crystal; symmetry; system; lab value; functional; remark; result
GeSi₂O₆; C2; neutral germanium vacancy, 36-atom simulation cell; -; PBEsol; -; net spin moment of the cell 4 μB
ZnSiO₃; Imm2; nitrogen dopant on an oxygen site (site 4 of 4), with 16.7% nitrogen; -; r2SCAN+D4; -; "net spin moment of the cell 1 μB; largest spin moment on one atom 0.538 μB"
Sn₃Ge₄Si₅; P3m1; neutral silicon-on-germanium antisite (site 2 of 4), 36-atom simulation cell, with respect to the elemental phases; -; optB88-vdW; doubtful: it includes the strain energy of another functional's geometry; formation energy 0.03 eV
NiCuAl3; P3m1; (11-20) surface, 4.1 Å film; -; PBEsol; -; surface energy 1.58 J/m2
Cu3AsSe4; Fmm2; -; -; PW91; -; density of states within about 0.4 eV of the Fermi level 0.380 states/eV per atom
ZrO₂(100); P4₂/nmc; 7.2 Å thick film; ZrO2 (phase not stated): electron affinity 2.5 eV; WC; -; electron affinity 2.52 eV
ordered HfSn₀.₅Si₀.₅O₄; Immm; -; -; PBE; -; mean electron effective mass 0.38 m_e
TlNiFeS₂; I4̄m2; -; -; PBEsol; not the ground state; net magnetic moment 0.42 μB/atom